Computed values

- H-terminated Si(110) (one H per top Si atom) with 2.4 HCl per nm² adsorbed, reaction HCl(g) → HCl(surface, split or whole), 1.25 nm² cell: rev-vdW-DF2//r²SCAN+rVV10 (remark: r2SCAN+rVV10 missed its lab check on metals; a rebuilt layer, which a real surface needn't reach) mean reaction energy (from zero up to this coverage) -0.65 eV, mean reaction energy (from 1.6 per nm² up to this coverage) -0.70 eV
- restructured surface of fluorine-containing amorphous Al2O3 following exchange of 1.8 oxygen atoms per nm² for 2 F apiece, reaction O(surface) + 2 HF(g) → 2 F(surface) + H2O(g), 1.11 nm² cell: r²SCAN+rVV10 (remark: not checked against measurements; a rebuilt layer, which a real surface needn't reach; one patch of a glass that a learned potential made) mean reaction energy (from zero up to this coverage) -1.64 eV, mean reaction energy (from 0.9 per nm² up to this coverage) -1.71 eV
- initially bare Al(111), after adsorbing 7.3 S per nm², reaction H2S(g) → S(surface) + H2(g), 0.83 nm² cell: r²SCAN+rVV10 (remark: this method missed its lab check; a rebuilt layer, which a real surface needn't reach) mean reaction energy (from zero up to this coverage) -1.76 eV
- rearranged form of amorphous HfO2 with F, after adsorbing 0.8 HF per nm², reaction HF(g) → HF(surface, split or whole), 1.20 nm² cell: HSE06//r²SCAN+rVV10 (remark: not checked against measurements; one patch of a glass that a learned potential made) mean reaction energy (from zero up to this coverage) -0.93 eV
- Au(100) surface carrying 11.9 adsorbed bromine atoms per nm², with no termination before adsorption, reaction 1/2 Br2(g) → Br(surface), 1.34 nm² cell: RPBE//r²SCAN+rVV10 (remark: r2SCAN+rVV10 missed its lab check; a rebuilt layer, which a real surface needn't reach) mean reaction energy (from zero up to this coverage) -0.38 eV, mean reaction energy (from 8.9 per nm² up to this coverage) -0.13 eV
- rearranged form of amorphous Si3N4 with F and NH, after replacing 1.7 N per nm² by 3 F each, reaction N(surface) + 3/2 F2(g) → 3 F(surface) + 1/2 N2(g), 1.16 nm² cell: HSE06//r²SCAN+rVV10 (remark: not checked against measurements; a rebuilt layer, which a real surface needn't reach; its edge-sharing tetrahedra may be unusually reactive; one patch of a glass that a learned potential made) mean reaction energy (from zero up to this coverage) -11.57 eV
- hydroxyl-terminated anatase-phase TiO2(001) carrying 4.7 singly coordinated OH groups per nm², after 1.6 OH groups per nm² were each replaced by one Cl, reaction OH(surface) + HCl(g) → Cl(surface) + H2O(g), 1.28 nm² cell: rev-vdW-DF2//r²SCAN+rVV10 (remark: not checked against measurements) mean reaction energy (from zero up to this coverage) -0.04 eV, mean reaction energy (from 0.8 per nm² up to this coverage) -0.01 eV
- initially bare MgO(100), after replacing 0.7 O per nm² by 2 F each, reaction O(surface) + 2 HF(g) → 2 F(surface) + H2O(g), 1.41 nm² cell: HSE06//r²SCAN+rVV10 (remark: not checked against measurements) mean reaction energy (from zero up to this coverage) -1.31 eV
- initially bare monoclinic ZrO2(-111), after replacing 6.8 O per nm² by 2 F each, reaction O(surface) + 2 HF(g) → 2 F(surface) + H2O(g), 1.33 nm² cell: RPBE//r²SCAN+rVV10 (remark: not checked against measurements) mean reaction energy (from zero up to this coverage) -1.32 eV, mean reaction energy (from 5.3 per nm² up to this coverage) -0.79 eV
- Cu(111) surface carrying 1.5 adsorbed chlorine atoms per nm², with no termination before adsorption, reaction Cl(g) → Cl(surface), 0.66 nm² cell: RPBE//r²SCAN+rVV10 (remark: r2SCAN+rVV10 missed its lab check) mean reaction energy (from zero up to this coverage) -2.75 eV
- 2×1-reconstructed Si0.5Ge0.5(100) surface, one H per dimer atom, after 0.8 H per square nanometre are replaced by Cl, reaction H(surface) + HCl(g) → Cl(surface) + H2(g), 1.23 nm² cell: rev-vdW-DF2//r²SCAN+rVV10 (remark: r2SCAN+rVV10 missed its lab check on metals; one random arrangement of the alloy) mean reaction energy (from zero up to this coverage) -0.86 eV
- AlN(10-10), with one NH2 on each top Al and one H on each top N, after replacing 2.2 NH2 per nm² by F, reaction NH2(surface) + 1/2 F2(g) → F(surface) + 1/2 N2(g) + H2(g), 0.93 nm² cell: rev-vdW-DF2//r²SCAN+rVV10 (remark: not checked against measurements) mean reaction energy (from zero up to this coverage) -3.25 eV